{"formula": "aqueous conversion of [FeF(H2O)5]⁺ (octahedral, quintet) to [FeF(H2O)4]⁺ (trigonal bipyramidal, quintet)", "case": "balanced by liquid water", "xc": "r²SCAN-D4/SMD//B3LYP-D4 with no outer waters", "remark": "not checked against measurements", "standard Gibbs energy change at 25 °C [kJ/mol]": 11.6}
{"formula": "one arsenic atom incorporated on the scandium sublattice of Al3Sc at 2.6 Å below the Al/Sc-terminated (111) face", "case": "As relaxes off the site", "xc": "rev-vdW-DF2", "remark": "this method missed its lab check on pure metals", "substitution energy (As taken from gaseous AsH3 minus 3/2 H2, Sc returned to solid Sc) [eV]": 1.34, "segregation energy (from the like site 4.9 Å deep, negative if this site is favored) [eV]": -0.75}
{"formula": "the 180° domain wall on (100) in tetragonal PbTi0.833Hf0.167O3", "case": "one random arrangement of 180 sites", "xc": "HSE06 on r²SCAN+rVV10 geometries", "remark": "not checked against measurements; may not be converged with the cell's length", "mean barrier for the wall to move one step, held flat [mJ/m²]": 76}
{"formula": "a single W adatom on two layers of pseudomorphic Ta on W(110)", "xc": "PBEsol", "remark": "the same calculation in r2SCAN+rVV10 missed its lab check on metal adatoms; the added element's arrangement is assumed", "adsorption energy from the free atom (negative if bound) [eV]": -6.759}
{"formula": "monoclinic HfO2", "sg": "P21/c, No. 14", "case": "lithium atom occupying a hafnium lattice site, net spin 3 μB at charge +2 and 2 μB at charge +1", "xc": "HSE06", "remark": "the same atoms are lower as another defect; the spin is unsure; the host also self-traps holes; such energies were too low in their lab check", "vertical photoionization energy (hole release from charge +2) [eV]": 1.51}
{"formula": "two-atom system of uncharged C and Si in free space", "case": "lowest electronic state found, relative to the separate atoms", "xc": "scalar-relativistic MP2", "remark": "not checked against measurements; less sure, as one determinant describes the pair poorly", "interaction energy (1.2 Å apart) [eV]": 4.945, "interaction energy (1.3 Å apart) [eV]": 1.141}
{"formula": "a-InGaZnO4 functionalized with OH at 6.9 groups/nm²", "case": "Cl atom (bonded to B) of intact adsorbed BCl3, coverage 0.86 per nm²", "xc": "r²SCAN ΔSCF on r²SCAN+rVV10 geometries", "remark": "its lab check passed, but had no case like this; one small patch, and a learned potential made the glass; the surface is metastable, as it has a lower form; a bond of the surface opens", "core-level Cl 2p3/2 binding energy (from the vacuum level of the adsorbate-free surface, calibrated to one measured line) [eV]": 204.07}
{"formula": "amorphous SiO2 with F (rearranged, 5.5 HF adsorbed per nm²)", "case": "1.45 nm² cell", "xc": "r²SCAN+rVV10", "remark": "a rebuilt layer, which a real surface needn't reach; from a provisional projection; one patch of a glass that a learned potential made", "mean ICOHP of the intact back bonds to O before the modification (lifted surface Si bonded to 2 F of the added atoms) [eV]": -9.09, "mean ICOHP of the intact back bonds to O after the modification (lifted surface Si bonded to 2 F of the added atoms) [eV]": -9.36}
{"formula": "BF3 on a (2×2)-O overlayer at fcc hollows on Ir(111), θ_O = 1/4 ML", "case": "coverage 0.98 per nm², intact", "xc": "vdW-DF2", "remark": "not checked against measurements; a bond of the surface opens", "adsorption energy (negative if bound) [eV]": 0.00}
{"formula": "bare W(110) vs. hydroxylated m-ZrO2(-111), σ(μ-OH) = 4.5 nm⁻²", "case": "initial uptake of tetrakis(dimethylamido)hafnium with no inhibitor, precursor at 10 Pa", "xc": "transition-state theory on r²SCAN+rVV10 (no better than guessing on published processes)", "remark": "this method missed its lab check on sticking probabilities; first steps on ideal surfaces, not a film's selectivity; this approach missed its lab check on selectivity; uptake on W(110) may be too high; uptake on ZrO2 may be too high", "log10 of the uptake rate on W(110) over that on ZrO2 (150 °C)": 0.0, "log10 of the uptake rate on W(110) over that on ZrO2 (250 °C)": 0.0, "log10 of the uptake rate on W(110) over that on ZrO2 (350 °C)": 0.0}
{"formula": "gas-phase dissociative ionization e⁻ + YH(vinyl)2 → YH(vinyl)⁺ + C2H3 + 2 e⁻", "xc": "PBE0-D3(BJ)//ωB97X-D3(BJ)", "remark": "not checked against measurements", "thermochemical threshold energy at 0 K [eV]": 9.09}
{"formula": "the reaction BHCl2* → BCl2* + H* on Rh(211)", "xc": "harmonic transition-state theory on RPBE//rev-vdW-DF2", "log10 of the forward rate constant in s⁻¹ (200 °C)": 12.4, "log10 of the forward rate constant in s⁻¹ (300 °C)": 12.6, "log10 of the forward rate constant in s⁻¹ (400 °C)": 12.7, "log10 of the backward rate constant in s⁻¹ (300 °C, per site at unit coverages)": 12.1, "log10 of the reaction probability per collision from the gas (300 °C)": 0.0}
{"formula": "amorphous HfO2 between Ti3AlC(001) electrodes", "case": "Hf atom (bonded to 5 O at 2.05 to 2.15 Å; 2.2 Å from the defect's centre; 2.8 Å into the amorphous HfO2 from the electrode's outer plane) at an O vacancy (1.8 Å into the amorphous HfO2 from the electrode's outer plane) in a stack", "xc": "r²SCAN", "remark": "one small model of the interface; the stack's own moments are left out", "Bader charge of Hf (ground state) [e]": 2.48, "gain of electrons on the atom with a core hole (in the bands within about 1 eV of the Fermi level)": 0.68}
{"formula": "initially bare NiSi(010), in the setting Pnma, whose b is the shortest axis, after adsorbing 10.6 Br per nm²", "case": "removal of one surface atom as NiBr2(g), 1.13 nm² cell", "xc": "r²SCAN+rVV10", "remark": "not checked against measurements; a rebuilt layer, which a real surface needn't reach; an upper bound; the starting surface has a lower form", "removal energy (at the easiest site found, with any ligands taken from the surface) [eV]": 3.97}
{"formula": "gaseous Ba(OH)⁻", "case": "singlet, anion of: hydroxobarium", "xc": "ωB97X-D3(BJ)", "zero-point energy [eV]": 0.312}
{"formula": "gaseous TaCl(OEt)⁻", "case": "triplet, anion of: chloro(ethoxo)tantalum", "xc": "B2GP-PLYP-D3(BJ)//ωB97X-D3(BJ)", "remark": "the singlet is spin-contaminated, so the true gap is probably about twice this; a ground state's spin is unsure", "electronic energy of the singlet relative to the triplet [eV]": 0.21}